Simulation summary

Task: estimate the rVV10 result for InAlTeS2 (Cm, no. 8).
Answer: electron effective mass m* 0.15 m_e